CH4 adsorbed on bare IrO2(110), coverage 0.83 per nm², intact by RPBE (remark: the thin slab distorts) => shortest bond from adsorbate H to surface Ir 1.94 Å